compound & symmetry & case & functional & remark & result \\
\hline
monoclinic Ta$_4$Pd$_3$Te$_{16}$ & C2/m & crystal structure from r²SCAN, cell edges b, c, a in order of increasing length & r²SCAN + spin-orbit coupling + Boltzmann transport with a constant relaxation time & the same calculation in r2SCAN missed its lab check on Hall coefficients for a constant mean free path; without dispersion, so weakly bound layers or chains may lie too far apart; the mean Hall coefficient's sign depends on the scattering that is assumed; may not be converged; so anisotropic that a polycrystal's value can lie far from the mean & directional mean of the ordinary Hall coefficient for ω$_{cτ}$ ≪ 1 at 295 K (R$_H$ < 0 for electrons) -1.66 ×10⁻¹⁰ m³/C \\
gaseous W(CO)5(SMe2) & - & name: pentacarbonyl(dimethyl sulfide)tungsten & ωB97M-V//ωB97X-D3(BJ) & - & carbon 2p content of the orbital containing the added electron in the fragmented negative ion 45 %; tungsten 5d content of the orbital containing the added electron in the fragmented negative ion 20 %; oxygen 2p content of the orbital containing the added electron in the fragmented negative ion 19 %; tungsten 6s content of the orbital containing the added electron in the fragmented negative ion 4 %; contribution from outside the free atoms' occupied shells to the added electron's orbital in the fragmented anion 8 %; r$_{rms}$ of the excess-electron orbital (fragmented anion) 2.2 angstrom \\
In-Ga-Zn oxide (amorphous, 3:2:1 metal atomic ratio) & - & In atom (with a share of the trapped electrons; neighbours O at 2.16, 2.17, 2.21, 2.22 and 2.28 Å; nearest metal In at 2.92 Å; 4.47 Å from the defect) at interstitial H (charge -1; as a hydroxyl; nearest metals Ga at 2.3 Å, Ga at 2.5 Å, In at 2.6 Å, In at 3.1 Å and In at 3.2 Å) & r²SCAN ΔSCF & not checked against measurements; a learned potential made the glass; metals trap two of the electrons, and in HSE06 such forms are almost never as stable as charge +1; includes a lasting rearrangement of the glass; without the cell's charged background, about 0.2 eV higher per unit of positive charge & In 3d core-level shift (CLS) from the mean In binding energy in the pristine film -0.35 eV \\
bare molybdenum (110) substrate & - & band of the C-H stretch of CH3 bonded to N (the lower in wavenumber of 2 such; one mode per cell) at the reacting site after the step SiMe3(NMe2) → SiMe3* + NMe2*, supercell cross-section 1.1 nm² & PBEsol & the product may have lower forms & bond length averaged over the stretching bonds 1.120 angstrom \\
interstitial H close to the a-SiO$_2$/(010)-oriented β-Ga$_2$O$_3$ interface & - & depth of 1.6 Å in amorphous SiO$_2$ from interface 2, 1 O neighbor(s) in charge state +1, 1 Ga neighbor(s) in charge state -1 & HISS & one site in one model; includes a wider rearrangement of the stack; the H stays a proton, with its electrons on the stack's own atoms; its depth differs with its charge; the same calculation in HSE06 missed its lab check & U_eff (q = 0) -2.42 eV \\
Si–N bond rupture upon H$_3$PO$_4$ attack on the silicon nitride model compound SiF$_3$-NHSiH$_3$ in aqueous media & - & 4 extra explicit H2O, [etchant] = 1 M, associative pathway & r²SCAN-D4/SMD//B3LYP-D4 & this method missed its lab check; the change with temperature is unreliable; another path, with a much lower barrier, may be taken instead; ωB97M-V's Si-N barriers are far below those from measured etch rates & log10 k (Eyring, per bond, k in s⁻¹, 80 °C, 1 M etchant) 6.9; log10 k (Eyring, per bond, k in s⁻¹, 160 °C, 1 M etchant) 7.9 \\
amorphous indium gallium oxide with an atomic In:Ga ratio of 2:1 & - & O atom (bonded to 4 In at 2.13 to 2.24 Å), undefected host, quenched structure no. 7 & r2SCAN & such values missed their lab check; a learned potential made the glass & ¹⁷O quadrupolar coupling constant C_Q -1.06 MHz; EFG tensor asymmetry 0.70 \\
the reaction Rh(hfac)(CO)2* → Rh(CO)2* + hfac* on Rh(211) precovered with 5.6 CH3 per nm² & - & 1.78 nm² cell, hfac: hexafluoroacetylacetonate & optB88-vdW//rev-vdW-DF2 & the same calculation in rev-vdW-DF2 missed its lab check on clean surfaces' barriers; a lower path may have been missed; only an estimate, as no saddle converged; DFT didn't follow the whole path & forward barrier E$_a$,fwd, referenced to the adsorbed reactant 0.81 eV; E$_{TS}$ relative to the gas-phase reactant -1.01 eV \\
AlI3 adsorbed on Al/Ni-terminated NiAl(110) precovered with 8.5 CO per nm² & - & 0.94 nm² cell & rev-vdW-DF2 & this method missed its lab check on clean surfaces; it may split as it lands; it binds differently on the clean surface & shift in adsorption energy vs. the clean surface (positive if weaker) 1.53 eV \\
shorted MIM capacitor with a wurtzite Al$_{0.67}$Sc$_{0.33}$N(0001) dielectric and Nb(111) electrodes & - & abrupt-interface single-domain slab with 8 cation planes, minority cations forming ordered zigzag chains, film lattice imposed in plane on bcc Nb & PBEsol with a finer k-mesh on r²SCAN+rVV10 geometries & the same calculation in HSE06 missed its lab check; the electrode is strained by up to 5.3% & conduction-band offset from the electrode Fermi level (P away from the interface) 0.87 eV; φ$_{Bn}$ at the interface where P points from the film into the electrode 0.66 eV; hole SBH at the interface on the tail side of the polarization vector 1.92 eV; hole injection barrier at the electrode to which the polarization points 2.13 eV \\
Ga_Hf defect near the interface between amorphous HfO$_2$ and the amorphous InGa$_3$Zn$_2$O$_8$ beneath it & - & a-HfO$_2$ side, 0.8 Å from interface 2, site with 6 O nearest neighbors & HSE06 & one site in one model & spin-only total magnetic moment of the supercell, charge state 0 1 μ_B; Ga–O bond length, the shortest bond of the Ga atom, in charge state 0 1.845 angstrom; q$_{IAO}$(Ga), charge state 0 1.04 e; maximum Hirshfeld spin moment on a single atom (O), charge state 0 0.48 μ_B \\
α-cristobalite SiO$_2$(101) surface with 4.9 single silanol groups per nm² & - & Sc atom (bonded to 11 C, and to O of the surface) of intact adsorbed Sc(MeCp)3, areal coverage of 0.61 per square nanometer & r²SCAN ΔSCF on r²SCAN+rVV10 geometries & its lab check passed, but had no case like this; partly dissociated, with a bond stretched by over 18%; its calibration, in a metal, may not carry over; less sure for a transition metal in a compound & Sc 2p3/2 core-level binding energy (CLBE, from the surface's pre-adsorption vacuum level, aligned to one measured peak) 404.86 eV \\
beta-Ga$_2$O$_3$ & - & $\mathrm{W_{Ga}}$, charge 0, spin 3/2, on the Ga site with 6 O at a mean 2.00 Å, about Cs symmetry, nucleus: Ga with 4 O at 1.83 to 1.86 Å, 3.36 Å from the atom with the most spin, mean of 2 alike & DD-PBE0 on HSE06 geometries & - & nuclear quadrupole coupling constant (NQCC) of gallium-69 14.6 MHz; atomic spin population (Voronoi partitioning) 0.006 electrons \\
reaction Ru(dmpd)2* → Ru(dmpd)* + dmpd* on Ru(0001) precovered with 7.5 O per nm² & - & 1.59 nm² cell, dmpd: 2,4-dimethylpentadienyl & harmonic transition-state theory on r²SCAN+rVV10//rev-vdW-DF2 & the same calculation in rev-vdW-DF2 missed its lab check on clean surfaces' barriers; the barrier may be far too high, as the path may not begin at the reactant's lowest pose; DFT didn't follow the whole path; the saddle is mainly another motion than the bond's breaking; may be too fast, as any rise to the separated fragments isn't counted & decadic logarithm of the forward rate coefficient in s⁻¹ at 200 °C 7.6; decadic logarithm of the forward rate coefficient in s⁻¹ at 300 °C 8.6; decadic logarithm of the forward rate coefficient in s⁻¹ at 400 °C 9.3 \\
interstitial H in the Al$_2$O$_3$/Ge(001) interface region & - & 0.3 Å into the Ge from interface 2, the lower (001) face of Ge against Al2O3, bonded to 1 O at charge +1, bonded to 1 O at charge -1 & HSE06 & one site in one model; its rebonding leaves an atom further out short of a bond & spin-only total magnetic moment of the supercell, charge state 0 1 μ_B; H–Ge bond length, the shortest bond of the H atom, in charge state 0 1.559 angstrom; q$_{IAO}$(H), charge state 0 -0.03 e; maximum Hirshfeld spin moment on a single atom (Ge), charge state 0 0.40 μ_B \\
monoclinic HfO$_2$ & - & substitutional vanadium on the Hf site, charge 0, spin 1/2, about C1 symmetry, nucleus: O with 1 V at 1.95 Å and 2 Hf at 2.05 to 2.06 Å, 1.95 Å from the atom with the most spin & r²SCAN on HSE06 geometries & in a test radical the isotropic part was over 25% off the all-electron value & isotropic ¹⁷O HFCC 1.27 MHz; A$_{dip}$(¹⁷O) (A∥ = A$_{iso}$ + 2A_dip) -3.19 MHz \\
Ru segregated to a substitutional site at the Σ5 (210)[001] STGB in fcc Cu & - & 0 K tensile test normal to the grain boundary with no lateral cell relaxation, one Ru atom for every 0.14 nm² of boundary, 30-site bicrystal model measuring 3.6 Å in its narrowest direction with a boundary every 12 Å & r2SCAN & - & largest atomic magnetic moment (at the highest normal stress) 2.2 μB \\
amorphous indium gallium oxide with an atomic In:Ga ratio of 1:1 & - & O atom (neighbours Ga at 1.84 Å (which has 4 O), In at 2.05 Å (3 O), In at 2.19 Å (5 O); 1.9 Å from the defect) at an O vacancy with one H 3.4 Å away (charge 0; as H on metal; the missing O was bonded to 3 In and 1 Ga; the metals nearest to the vacant site are In at 1.6 Å, Ga at 2.2 Å, In at 2.3 Å, In at 3.3 Å and Ga at 3.6 Å) & HSE06 on r²SCAN geometries & not checked against measurements; a learned potential made the glass; this form is never the stable one in HSE06 & ¹⁷O Fermi contact term -35.5 MHz; ¹⁷O HFC tensor principal value of least magnitude -20.8 MHz; ¹⁷O hyperfine principal value (intermediate in magnitude) -21.2 MHz; principal ¹⁷O HFCC (largest in magnitude) -64.4 MHz \\
tetragonal HfSiO$_4$ & I4$_1$/amd & $\mathrm{Fe_{Hf}}$, charge 0, spin 3, about C1 symmetry, nucleus: Hf with 8 O at 2.07 to 2.29 Å, 3.83 Å from the atom with the most spin & DD-PBE0 on HSE06 geometries & hardly checked against measurements for such a metal; the ground state is unsure; the isotropic part lacks core polarization & isotropic hyperfine coupling constant of ¹⁷⁷Hf -2.94 MHz; ¹⁷⁷Hf anisotropic hyperfine parameter b (A∥ = a + 2b) -0.14 MHz \\
cubic Ni$_3$Si & Pm-3m & L1₂ structure & r2SCAN & - & Bader charge of Ni at the site neighbouring 8 Ni and 4 Si -0.17 e; net Bader charge of Si on the site with 12 Ni nearest neighbors 0.50 e \\
lone Re adatom on the H-terminated diamond(111) surface, one H per top-layer C atom & - & - & PBEsol & the same calculation in r2SCAN+rVV10 missed its lab check on barriers; it may desorb before it hops; the adatom is metastable, as it's lower once it enters or rearranges the surface; it may sink or react before it hops; it has partly or wholly broken a bond of the surface; assumes that the spin changes freely along the path & lowest hopping diffusion barrier 1.800 eV \\
reaction Al(CH3CH(CH2)CH3)2(iPr-amd)* → Al(CH3CH(CH2)CH3)(iPr-amd)* + CH3CH(CH2)CH3* on Al/Cu-terminated η2-CuAl(001) (axes b < c < a) & - & iPr-amd: N,N'-diisopropylacetamidinate & rev-vdW-DF2 & this method puts whole depositions too far uphill & reaction energy at infinite separation of the adsorbed species -1.10 eV \\
reaction Pt(acac)2(g) + 16 N2O(g) → Pt(s) + 10 CO2(g) + 7 H2(g) + 16 N2(g) & - & acac: acetylacetonate & r²SCAN+rVV10//rev-vdW-DF2 & this method missed its lab check, putting depositions too far uphill & E$_{elec}$(products) − E$_{elec}$(reactants) -36.86 eV; Gibbs reaction energy at 200 °C, all gases at 1 bar each -49.43 eV; Gibbs reaction energy at 300 °C, all gases at 1 bar each -51.61 eV; Gibbs reaction energy at 400 °C, all gases at 1 bar each -53.84 eV \\
second transition state for Zr–O bond cleavage by aqueous F⁻ in the ZrO$_2$ cluster model Zr(OH)$_3$-OZr(OH)$_3$ & - & no further explicit waters, etchant at 1 mol/L, a path on which the metal first binds the new group; at this point: Zr-O breaks & B3LYP-D4/C-PCM & - & zirconium–oxygen separation along the bond to the leaving group 3.109 angstrom; magnitude of the unstable-mode frequency 102 cm^-1 \\